First-principles data

| Formula | System | Functional | Remark | Rh Bader charge (ground state) [e] | Final-state Bader charge of Rh, including the core-hole charge [e] |
|---|---|---|---|---|---|
| bare Rh(111) | surface Rh atom (bonded to 9 Rh, and to Cl and Al of the adsorbate; 0.1 Å above the adsorbate-free surface's top heavy atom) beside the adsorbed product of the step AlCl3 → AlCl2* + Cl*, coverage 1.01 per nm² | r2SCAN on r2SCAN+rVV10 geometries | the product may have lower forms | 0.06 | -0.06 |